Calculated properties

HfO2 (Pca21), hafnium-site vacancy (V(Hf)), charge -1, spin 1/2, about C1 symmetry, nucleus: Hf with 7 O at 2.05 to 2.31 Å, 4.16 Å from the atom with the most spin by HSE06 (remark: the state is in doubt; the electron may be partly the host's own; the isotropic part lacks core polarization) → A_iso(¹⁷⁷Hf) 0.88 MHz, axial hyperfine constant b of hafnium-177 with A∥ = a + 2b 0.17 MHz